Simulation summary

clean Cu(111) vs. amorphous SiO<sub>2</sub> with 4.1 OH/nm², initial uptake of HfCl4 after the inhibitor diethyl sulfide (100 Pa; a layer with a one-molecule gap in each cell wherever it stays), 10 Pa precursor partial pressure; transition-state theory on rev-vdW-DF2//r²SCAN+rVV10 (no better than guessing on published processes) (remark: this method missed its lab check on sticking probabilities; first steps on ideal surfaces, not a film's selectivity; one patch of a glass that a learned potential made; the limits are for a further step that takes 1 s or no time; the slab has a lower form; this approach missed its lab check on selectivity; uptake on Cu(111) is rough); lower limit of log10 of the uptake-rate ratio Cu(111)/SiO<sub>2</sub> at 150 °C -8.7; lower limit of log10 of the uptake-rate ratio Cu(111)/SiO<sub>2</sub> at 250 °C -9.8; lower limit of log10 of the uptake-rate ratio Cu(111)/SiO<sub>2</sub> at 350 °C -10.1; upper limit of the common logarithm of the uptake rate on Cu(111) divided by that on SiO<sub>2</sub>, 150 °C 0.1; upper limit of the common logarithm of the uptake rate on Cu(111) divided by that on SiO<sub>2</sub>, 250 °C 0.4; upper limit of the common logarithm of the uptake rate on Cu(111) divided by that on SiO<sub>2</sub>, 350 °C 0.9